Calculated properties

## InF3(01-12), top In atom (originally bonded to 6 F) carrying 3 tfac (the surface has 3 F fewer; tfac = trifluoroacetylacetonate), 1.17 nm² cell
r2SCAN+rVV10 results
remark: a state may be metastable; crowded by its periodic images
QTAIM charge of the In atom: 2.21 e
Σq_Bader over the ligands: -2.02 e
displacement of the In atom away from the surface: 0.93 Å
minimum In-surface bond length: 2.09 Å
no. of In-surface bonds left: 3